{"formula": "CoNi3Si4", "sg": "Pm", "case": "pressurized to 4 GPa", "xc": "WC", "density of states within about 0.2 eV of the Fermi energy [states/eV per atom]": 0.287}